Simulation summary

DFT-LDA run on MgYCu2 in Fm-3m finished: formation energy = -0.20 eV per atom
DFT (PBEsol) run on MgSn2 in P-62m finished: formation energy = -0.07 eV per atom
TM run on Gd3CuO6 in P-1 (remark: doubtful: it includes the strain energy of another functional's geometry) finished: formation energy = -2.83 eV per atom
DFT-LDA run on Ti6HfNb2In3 in Cmmm (remark: doubtful: it includes the strain energy of another functional's geometry) finished: formation energy = -0.17 eV per atom
OFR2 run on Co3Si in Pm-3m finished: formation energy = -0.24 eV per atom
PET-OMat-S (machine-learned potential) run on Cu2ZnCl4 in I-42m finished: formation energy = -0.87 eV per atom
rev-vdW-DF2 run on Hf3TiC2Ge2 in P3m1 (remark: doubtful: it includes the strain energy of another functional's geometry) finished: formation energy = -0.90 eV per atom
hybrid DFT (HSE06) run on TaVO5 in P-1 finished: formation energy = -2.57 eV per atom
DFT-LDA run on CaRh2GaGe in I4mm finished: formation energy = -0.78 eV per atom
DFT (r2SCAN) run on Sc2S in P4/nmm finished: formation energy = -1.43 eV per atom
DFT (PBEsol) run on CdNi2Ga in P4/mmm finished: formation energy = -0.24 eV per atom
DFT (PBEsol) run on Sc2InYN4 in R3m finished: formation energy = -1.41 eV per atom
r2SCAN+rVV10 run on SnPb4Ge5 in R3m (remark: doubtful: it includes the strain energy of another functional's geometry) finished: formation energy = 0.23 eV per atom
PET-OMAD-S (machine-learned potential) run on Ca2Pd2Si in Immm finished: formation energy = -0.78 eV per atom
DFT-LDA run on Nb2MoAlC2 in P6_3mc finished: formation energy = -0.52 eV per atom
hybrid DFT (HSE06) run on Na2LiO9 in Imm2 finished: formation energy = -0.40 eV per atom
MACE-MPA-0 (machine-learned potential) run on SrIn2O4 in P21 finished: formation energy = -2.00 eV per atom
DFT (PBEsol) run on ZrNbZn in I4mm finished: formation energy = -0.05 eV per atom
DFT (PBEsol) run on InVO4 in F-43m finished: formation energy = -1.95 eV per atom
PET-MAD-S 1.6 (machine-learned potential) run on Si6C4SnGe in Cm finished: formation energy = 0.48 eV per atom
rVV10 run on Ta2Re2S7Se in P3m1 finished: formation energy = -0.72 eV per atom
DFT (r2SCAN) run on FeGa in Cmcm (remark: not the ground state) finished: formation energy = 0.05 eV per atom
rev-vdW-DF2 run on K2SnCl2I4 in C2/m finished: formation energy = -1.31 eV per atom
DFT-LDA run on CaIr2C2 in Fddd (remark: doubtful: it includes the strain energy of another functional's geometry) finished: formation energy = 0.13 eV per atom
DFT (r2SCAN) run on In3Ga3Sb2As3P in Cm finished: formation energy = -0.30 eV per atom
r2SCAN+D3(BJ)+SOC run on ZnCdSSe in Pmc2_1 finished: formation energy = -0.85 eV per atom
BEEF-vdW run on Ag2InAuSn2 in P-4m2 finished: formation energy = 0.05 eV per atom
PET-OMat-S (machine-learned potential) run on Ti2Mo2N3 in I4/mmm finished: formation energy = -1.07 eV per atom
DFT (r2SCAN) run on KIn3F4 in Pm finished: formation energy = -2.12 eV per atom
PET-OMat-S (machine-learned potential) run on Zr6CuSn in Pm-3 finished: formation energy = -0.19 eV per atom
DFT (PBEsol) run on PbSi7C8 in P-4m2 finished: formation energy = 0.02 eV per atom
PET-MAD-S 1.6 (machine-learned potential) run on CuAgGa4As2S4 in C222 finished: formation energy = -0.57 eV per atom